First-principles data

ωB97M-V/SMD//B3LYP-D4 with 12 explicit outer waters gives [As(H2PO4)2(OH)4]⁻(aq) (octahedral, singlet, ligand bound by 2 phosphoryl O, protonated at phosphoryl O ×4; ligand, in any protonation state: phosphate) a total intrinsic atomic orbital (IAO) charge on the outer waters of 0.04 e.
optB88-vdW//rev-vdW-DF2 predicts that PtF4 on Si-terminated PtSi(011) (cell axes b < a < c) pre-covered with 12.7 Pt/nm² (1.58 nm² cell) (remark: the same calculation in rev-vdW-DF2 missed its lab check on clean surfaces; the surface itself rearranges; the layer rearranges into a lower form than its reference; an adsorbed state may be short-lived; the layer is metastable) has a chemisorption or physisorption energy (negative if bound) of -3.90 eV and a weakening of adsorption relative to the clean surface (positive if weaker) of 1.76 eV.
DFT-r2SCAN predicts that an In atom (neighbours O at 2.09, 2.12, 2.13, 2.16 and 2.26 Å; H at 2.34 Å; nearest metal Ga at 3.02 Å; 2.34 Å from the defect) at an O vacancy holding one H (charge 0; as H on metal; the missing O was bonded to 2 In, 1 Ga and 1 Zn; nearest metals Ga at 1.8 Å, In at 2.0 Å, In at 2.5 Å, Zn at 2.6 Å and In at 3.2 Å) in low-density a-InGaZnO4 (ρ = 5.53 g/cm³) (remark: a learned potential made the glass; this form is never the stable one in HSE06) has a spin-up minus spin-down s-electron count in the atomic PAW sphere of 0.003 electrons, a p spin population ρp inside the atom's PAW sphere of 0.002 electrons and a d spin density integrated over the atom's PAW sphere of 0.002 electrons.
r2SCAN+rVV10 gives the Al(111)/w-Al0.86Sc0.14N(0001)/Al(111) capacitor in short circuit (8 cation planes thick, ordered alloy with zigzag chains of the rarer cation, fcc Al strained to fit the film, abrupt single-domain model) (remark: not checked against measurements; an electrode reconstructed) an out-of-plane zero-field polarization of the structure at the film center, relative to the layered hexagonal phase of 124.0 μC cm⁻², a dielectric displacement at the film centre of 124.7 μC cm⁻² and an out-of-plane strain εzz in the middle of the film (vs. bulk at the same in-plane lattice constants) of 0.1 %.